When I-AuBr (I41/amd) is calculated with r²SCAN shifted to the HSE06 gap with spin–orbit coupling, the refractive index n (λ → ∞) is 2.39, the high-frequency dielectric constant is 5.69, the 589 nm refractive index is 2.60, the double refraction at long wavelengths is 0.108, the Δn at 589 nm is 0.228 and the optical absorption edge at 1 μm⁻¹ (direct transitions only) is 2.21 eV.

When FeGeSe (No. 14) is calculated with r²SCAN shifted to the HSE06 gap, the refractive index n (λ → ∞) is 4.07, the high-frequency dielectric constant is 16.6, the 589 nm refractive index is 4.84, the double refraction at long wavelengths is 0.251, the Δn at 589 nm is 0.668 and the optical absorption edge at 1 μm⁻¹ (direct transitions only) is 1.53 eV.

When KCaGeCl5 (No. 15) is calculated with r²SCAN+rVV10 shifted to the HSE06 gap, the refractive index n (λ → ∞) is 1.77, the high-frequency dielectric constant is 3.12, the 589 nm refractive index is 1.81, the double refraction at long wavelengths is 0.072, the Δn at 589 nm is 0.083 and the Abbe number is 25.

We ran r²SCAN+U shifted to the HSE06 gap on TlMoF6 (No. 12) and found that its refractive index n (λ → ∞) is 1.72, its high-frequency dielectric constant is 2.96, its 589 nm refractive index is 1.77, its double refraction at long wavelengths is 0.030, its Δn at 589 nm is 0.040 and its optical absorption edge at 1 μm⁻¹ (direct transitions only) is 3.82 eV.

We ran r²SCAN shifted to the HSE06 gap on CuGa2AsS2 (No. 119) and found that its refractive index n (λ → ∞) is 2.84, its high-frequency dielectric constant is 8.08, its 589 nm refractive index is 3.05, its double refraction at long wavelengths is 0.065, its Δn at 589 nm is 0.107 and its optical absorption edge at 1 μm⁻¹ (direct transitions only) is 1.19 eV.

When CeAgOTe (No. 129) is calculated with r²SCAN shifted to the HSE06 gap, the refractive index n (λ → ∞) is 2.57, the high-frequency dielectric constant is 6.59, the 589 nm refractive index is 2.74, the double refraction at long wavelengths is 0.081, the Δn at 589 nm is 0.121 and the optical absorption edge at 1 μm⁻¹ (direct transitions only) is 2.40 eV.

When GeSiSe3 (No. 12) is calculated with r²SCAN+rVV10 shifted to the HSE06 gap, the refractive index n (λ → ∞) is 2.76, the high-frequency dielectric constant is 7.62, the 589 nm refractive index is 3.03, the double refraction at long wavelengths is 0.107, the Δn at 589 nm is 0.159 and the optical absorption edge at 1 μm⁻¹ (direct transitions only) is 2.43 eV.

We ran r²SCAN+rVV10 shifted to the HSE06 gap on Ca3Al2Sb4 (Pnnm) and found that its refractive index n (λ → ∞) is 3.27, its high-frequency dielectric constant is 10.7, its 589 nm refractive index is 4.00, its double refraction at long wavelengths is 0.124, its Δn at 589 nm is 0.280 and its optical absorption edge at 1 μm⁻¹ (direct transitions only) is 1.27 eV.